Computed values

* Na3CrF6 (sodium hexafluorochromate(III)) (P21/c): r2SCAN+U density 3.21 g/cm³, energy above competing phases -40 meV/atom
* MnSn2I6 (C2/m): r2SCAN+U+rVV10 density 5.46 g/cm³, energy above competing phases 12 meV/atom